First-principles data

| Formula | Symmetry | Case | Theory | Remark | E_f [eV] |
|---|---|---|---|---|---|
| CaPbSn2O6 | Amm2 | neutral O interstitial, 30-atom cell, from the pure elements | mBEEF | doubtful: it includes the strain energy of another functional's geometry | 0.6 |
| Sc3CuZn3Si2 | P31m, no. 157 | neutral Sc-on-Zn antisite defect, pure-element reservoirs, 27-atom supercell | r²SCAN | - | 0.9 |
| FePt2Ni | P4mm, no. 99 | neutral vacancy on the Fe sublattice, pure-element reservoirs, 32-atom supercell | r²SCAN | - | 1.5 |
| Sr2TlSbO6 | R-3, no. 148 | neutral H interstitial defect, pure-element reservoirs, 30-atom supercell | SCAN | doubtful: it includes the strain energy of another functional's geometry | 0.1 |
| Pt5ZnAl2 | Cmmm, no. 65 | neutral vacancy on the Zn sublattice, pure-element reservoirs, 32-atom supercell | PET-OMAD-S (machine-learned potential) | - | 1.7 |
| Y6ScAlN8 | P2/m | neutral Sc interstitial, 32-atom cell, from the pure elements | vdW-DF2 | doubtful: it includes the strain energy of another functional's geometry | 2.4 |
| ordered Ga0.125Al0.875P | P-42m, no. 111 | neutral vacancy on the Al sublattice (site 2 of 4), pure-element reservoirs, 64-atom supercell | PET-OMat-S (machine-learned potential) | - | 5.0 |
| NbPdGe | P-62m, no. 189 | neutral H interstitial defect, pure-element reservoirs, 27-atom supercell | HSE06 | doubtful: it includes the strain energy of another functional's geometry | 0.3 |
| Hf3Ta2NbC6 | P-3m1, no. 164 | neutral vacancy on the Hf sublattice (site 1 of 2), pure-element reservoirs, 36-atom supercell | OFR2 | doubtful: it includes the strain energy of another functional's geometry | 6.5 |
| Nb14FePt | P4/mmm, no. 123 | neutral vacancy on the Nb sublattice (site 3 of 5), pure-element reservoirs, 32-atom supercell | BEEF-vdW | doubtful: it includes the strain energy of another functional's geometry | 1.8 |
| Ta5Nb6Pd | Immm, no. 71 | neutral vacancy on the Ta sublattice (site 2 of 3), pure-element reservoirs, 24-atom supercell | HSE06 | doubtful: it includes the strain energy of another functional's geometry | 2.5 |
| TiWCo3Al3 | P-4m2, no. 115 | neutral vacancy on the Ti sublattice, pure-element reservoirs, 32-atom supercell | r²SCAN+rVV10 | doubtful: it includes the strain energy of another functional's geometry | 2.7 |
| CaPt2GeSi | P4/nmm, no. 129 | neutral Pt-on-Si antisite defect, pure-element reservoirs, 30-atom supercell | PBEsol | doubtful | 1.8 |
| HfTa2C2 | Immm, no. 71 | neutral Ta-on-Hf antisite defect, pure-element reservoirs, 35-atom supercell | r²SCAN+SOC | doubtful: it includes the strain energy of another functional's geometry | 0.8 |
| Mg2TaAlB8 | P6/mmm | neutral Al vacancy, 48-atom cell, from the pure elements | PBEsol | - | 2.4 |
| Hf6PtBi | Pm-3 | neutral Bi-on-Hf antisite, 32-atom cell, from the pure elements | MS1 | doubtful: it includes the strain energy of another functional's geometry | 0.8 |